The neutral Ge vacancy (V_Ge) (4-fold site) in Sr2Zn4AlGe3 (P-4m2) (30-atom cell) was studied in r2SCAN, where its DOS within ~0.4 eV of EF equals 0.238 states/eV per atom.
Mo2CrIr5 (Amm2) was studied in PBEsol, where its DOS within ~0.4 eV of EF equals 0.688 states/eV per atom.
A neutral Ta-on-Ni antisite defect (Ta_Ni) in Ta2V3Ni (R-3m) (24-atom cell) was studied in r2SCAN, where its DOS within ~0.4 eV of EF equals 0.914 states/eV per atom.
Within HSE06, a Hf-for-Nb substitution (Hf_Nb) (next to 8 Mn and 6 Nb) in Nb3Mn2Ru (P4/mmm) (1 in 12) is found to have a DOS within ~0.4 eV of EF of 0.335 states/eV per atom.
Within PBEsol, Ba2AgZn4Ge3 (P-4m2) is found to have a DOS within ~0.4 eV of EF of 0.343 states/eV per atom.
Within HSE06, a vanadium-for-Pt substitution in Cu3Au-type PtCu3 (1 in 8) is found to have a DOS within ~0.4 eV of EF of 0.246 states/eV per atom, a near-EF spin polarization of -3.33 % and a maximum atom-resolved spin moment of 2.433 μB.
Cu substituting for Pd in CaMgPd2Ga2 (P-3m1) (1 in 12) was studied in HSE06, where its DOS within ~0.4 eV of EF equals 0.348 states/eV per atom.
A C-for-B substitution (C_B) in BaIr2B2 (I4/mmm) (1 in 10) was studied in vdW-DF, where its DOS within ~0.4 eV of EF equals 0.289 states/eV per atom.
Within PBEsol, a neutral Sc-on-Rh antisite defect (Sc_Rh) (next to 7 Ga, 6 Rh and 1 Sc) in ScRh6Ga5 (C2/m) (36-atom cell) is found to have a DOS within ~0.4 eV of EF of 0.406 states/eV per atom.
Within LDA, Pd5Au3 (Cmmm) is found to have a DOS within ~0.4 eV of EF of 1.138 states/eV per atom.
Within LAK, LiTiPtGa (P4/nmm) is found to have a DOS within ~0.4 eV of EF of 0.399 states/eV per atom.
Sc3HfZr2Ir6 (Cmmm) was studied in HSE06, where its DOS within ~0.4 eV of EF equals 0.366 states/eV per atom and its mixing enthalpy with respect to P4/mmm ScHfIr2 and P4/mmm ScZrIr2 equals 1.123 meV per atom.
Within r2SCAN, LaCo3CuC (P6/mmm) is found to have a DOS within ~0.4 eV of EF of 0.708 states/eV per atom.
Hf substituting for Ti (next to 2 As, 3 Ga and 10 Ti) in Ti10Ga3As3 (P-62m) (1 in 20) was studied in r2SCAN, where its DOS within ~0.4 eV of EF equals 0.679 states/eV per atom.
Within r2SCAN, a substitutional Li impurity (Li_Ag) (site 2 of 2) in 4H hexagonal Ag (1 in 36) is found to have a DOS within ~0.4 eV of EF of 0.263 states/eV per atom.
Within HSE06, a Mo-for-Sn substitution (Mo_Sn) in A15 V3Sn (Pm-3n) (1 in 8) is found to have a DOS within ~0.4 eV of EF of 0.799 states/eV per atom.